Simulation summary

LaSc3S6 in P21/m was studied in r2SCAN + spin-orbit coupling, where its energy separation of the spin-split valence bands equals 0.00 meV, its valence-band spin-splitting coefficient α equals 0.00 eV Å, its spin splitting of the conduction band equals 0.00 meV and its conduction-band spin-splitting constant α equals 0.00 eV Å.